Task: estimate the r2SCAN on r2SCAN+rVV10 geometries result for the adsorbed product of the step O-H* + (O)2TiCl2* → (O)3TiCl* + HCl (earlier: TiCl4 binds at O-H and loses Cl as HCl, then the grafted group loses Cl as HCl to another O-H) on hydroxylated α-Al$_{2}$O$_{3}$(0001) slab carrying 15.3 bridging OH groups per square nanometer of surface (areal coverage of 0.73 per square nanometer) (remark: the product may have lower forms).
Answer: E$_{vac}$(with adsorbate) − E$_{vac}$(without adsorbate) 0.86 eV

Task: estimate the r2SCAN on r2SCAN+rVV10 geometries result for the adsorbed product of the step O-Ga(NMe2)2* + H → O-Ga(NMe2)(NMeCH2)* + H2 (earlier: Ga(NMe2)3 monomer binds at O-H and loses NMe2 as HNMe2) on α-cristobalite SiO2(101) with 4.9 single silanols per nm² (coverage 0.61 per nm²) (remark: the product may have lower forms).
Answer: E$_{vac}$(with adsorbate) − E$_{vac}$(without adsorbate) -0.55 eV

Q: What does r2SCAN on r2SCAN+rVV10 geometries give for intact adsorbed dicobalt hexacarbonyl tert-butylacetylene on bare Ge(100) p(2×2) surface with tilted dimers (areal coverage of 0.78 per square nanometer) (remark: partly dissociated, with a bond stretched by over 18%)?
A: The E$_{vac}$(with adsorbate) − E$_{vac}$(without adsorbate) is 0.09 eV.

Task: estimate the r2SCAN on r2SCAN+rVV10 geometries result for intact adsorbed HCOOH on hydroxylated bixbyite In2O3(111), with 3.4 bridging OH per nm² (coverage 0.56 per nm²) (remark: at best metastable, as a reacted form is lower).
Answer: E$_{vac}$(with adsorbate) − E$_{vac}$(without adsorbate) 0.28 eV

Task: estimate the r2SCAN on r2SCAN+rVV10 geometries result for reacted SiMeCl3 (split into CH3Cl2Si (on O) and Cl (on Hf)) on amorphous HfO2 with 6.7 OH per nm² (coverage 0.84 per nm²) (remark: one small patch, and a learned potential made the glass; other products may be lower).
Answer: E$_{vac}$(with adsorbate) − E$_{vac}$(without adsorbate) 0.32 eV

Q: What does r2SCAN on r2SCAN+rVV10 geometries give for reacted SiCl4 (split into Cl2Si (on N) and 2 × Cl (on Si)) on β-Si$_{3}$N$_{4}$ (10-10) surface without adsorbates (areal coverage of 0.76 per square nanometer) (remark: other products may be lower)?
A: The E$_{vac}$(with adsorbate) − E$_{vac}$(without adsorbate) is 0.00 eV.

Task: estimate the r2SCAN on r2SCAN+rVV10 geometries result for intact adsorbed trisilylamine on ZnO(0001) (wurtzite, hydroxylated, 5.6 bridging OH/nm²) (areal coverage of 0.92 per square nanometer) (remark: the slab has an unscreened polarization field; at best metastable, as a reacted form is lower; a bond of the surface opens).
Answer: E$_{vac}$(with adsorbate) − E$_{vac}$(without adsorbate) 1.45 eV

Task: estimate the r2SCAN on r2SCAN+rVV10 geometries result for intact adsorbed CF3COOH on bare TiO$_{2}$ anatase (101) surface (areal coverage of 0.86 per square nanometer).
Answer: E$_{vac}$(with adsorbate) − E$_{vac}$(without adsorbate) 0.09 eV

Q: What does r2SCAN on r2SCAN+rVV10 geometries give for intact adsorbed 1,2,4-triazole on (2×1)-reconstructed Si(100) surface with one Si–OH and one Si–H per dimer, all Si–OH on the same side of the row (areal coverage of 0.85 per square nanometer) (remark: the surface is metastable, as it has a lower form)?
A: The E$_{vac}$(with adsorbate) − E$_{vac}$(without adsorbate) is 0.24 eV.

Q: What does r2SCAN on r2SCAN+rVV10 geometries give for intact adsorbed HfCp(NMe2)3 on bare, unpassivated (111) Cu$_{2}$O (areal coverage of 0.81 per square nanometer) (remark: another termination may be more stable; the surface is metastable, as it has a lower form; partly dissociated, with a bond stretched by over 18%)?
A: The E$_{vac}$(with adsorbate) − E$_{vac}$(without adsorbate) is -1.19 eV.

Task: estimate the r2SCAN on r2SCAN+rVV10 geometries result for the adsorbed product of the step O-H* + O-Sn(NMe2)3* → (O)2Sn(NMe2)2* + HNMe2 (earlier: Sn(NMe2)4 binds at O-H and loses NMe2 as HNMe2) on amorphous InGaZnO$_{4}$ with 6.9 OH groups/nm² (areal coverage of 0.86 per square nanometer) (remark: one small patch, and a learned potential made the glass; the surface is metastable, as it has a lower form; the product may have lower forms).
Answer: E$_{vac}$(with adsorbate) − E$_{vac}$(without adsorbate) 0.28 eV

Task: estimate the r2SCAN on r2SCAN+rVV10 geometries result for reacted Hf(NMe2)4 (split into C6H18HfN3 (on O) and C2H7N (with H from the slab, with no bond to the surface)) on (10-10) surface of AlN with one OH group bound to each outermost aluminum atom and one hydrogen atom to each outermost nitrogen atom (areal coverage of 1.08 per square nanometer) (remark: the surface is metastable, as it has a lower form; other products may be lower).
Answer: E$_{vac}$(with adsorbate) − E$_{vac}$(without adsorbate) 0.11 eV

Q: What does r2SCAN on r2SCAN+rVV10 geometries give for reacted trisilylamine (split into ClH8NSi3 (with Cl from the slab, with no bond to the surface) and H (on Ge)) on Cl-terminated Si$_{0.5}$Ge$_{0.5}$(100)-(2×1) (one Cl per dimer atom) (areal coverage of 0.82 per square nanometer) (remark: one random arrangement of the alloy; other products may be lower)?
A: The E$_{vac}$(with adsorbate) − E$_{vac}$(without adsorbate) is -0.30 eV.

Task: estimate the r2SCAN on r2SCAN+rVV10 geometries result for reacted WF6 (split into F5OW (with O from the slab, with no bond to the surface) and F (on Mg)) on hydroxyl-terminated MgO(111) with 13.1 bridging OH groups per square nanometer (areal coverage of 1.09 per square nanometer) (remark: other products may be lower).
Answer: E$_{vac}$(with adsorbate) − E$_{vac}$(without adsorbate) 3.30 eV

Task: estimate the r2SCAN on r2SCAN+rVV10 geometries result for reacted BCl3 (split into BCl2 (on Ga and O) and Cl (on Ga)) on β-Ga$_{2}$O$_{3}$ (010) surface without adsorbates (areal coverage of 0.73 per square nanometer) (remark: the surface is metastable, as it has a lower form; other products may be lower).
Answer: E$_{vac}$(with adsorbate) − E$_{vac}$(without adsorbate) 0.15 eV

Q: What does r2SCAN on r2SCAN+rVV10 geometries give for the adsorbed product of the step H2 → H* + H* (H2 dissociates at a bond to H) on bare, unpassivated (110) GaAs (areal coverage of 0.74 per square nanometer) (remark: the product may have lower forms)?
A: The E$_{vac}$(with adsorbate) − E$_{vac}$(without adsorbate) is -0.02 eV.

Task: estimate the r2SCAN on r2SCAN+rVV10 geometries result for intact adsorbed SiH3(NiPr2) on clean (-111) face of ZrO$_{2}$ in the monoclinic phase (areal coverage of 0.75 per square nanometer).
Answer: E$_{vac}$(with adsorbate) − E$_{vac}$(without adsorbate) -0.22 eV